r²SCAN gives Rh2CoGa (space group Fm-3m) a mean Bader charge (Rh) of -0.54 e, a mean Bader charge (Co) of 0.46 e and a mean Bader charge (Ga) of 0.63 e.